Computed values

adsorbed SiHCl₃ on bare Cu(100), coverage 0.99 per nm², reacted: split into SiHCl2 (on Cu) and Cl (on Cu), 1 Si-Cl bond opened / r²SCAN+rVV10 (remark: this method missed its lab check; other products may be lower) / ΔE_ads, reactive, from the gas phase (exothermic < 0): -1.82 eV